[RPBE//rev-vdW-DF2] the reaction CHNH* → HCN* + H* on Si-terminated CoSi2(111): activation barrier from the adsorbed reactant = 1.45 eV
[RPBE//rev-vdW-DF2] bond scission of adsorbed SiH2Cl2 that gives SiH2Cl* and Cl* on rhodium (211) (remark: it probably has a faster way to split; the saddle is mainly another motion than the bond's breaking; further bonds break past the saddle; the reactant is unbound in this method, so this means little): activation barrier from the adsorbed reactant = 0.07 eV
[r2SCAN+rVV10//rev-vdW-DF2] loss of one H atom from adsorbed SiH4 to the Co/Si-terminated CoSi(100) surface, leaving SiH3* and H* (remark: the same calculation in rev-vdW-DF2 missed its lab check; the saddle has no imaginary mode on a rigid slab; it probably has a faster way to split; the saddle is mainly another motion than the bond's breaking; the slab's lower magnetic state isn't used): activation barrier from the adsorbed reactant = 0.17 eV, energy of the transition state relative to the gas-phase reactant = -1.15 eV
[r2SCAN+rVV10//rev-vdW-DF2] surface reaction BF(ads) → B(ads) + F(ads) on Ru(0001) (remark: the same calculation in rev-vdW-DF2 missed its lab check): activation barrier from the adsorbed reactant = 1.96 eV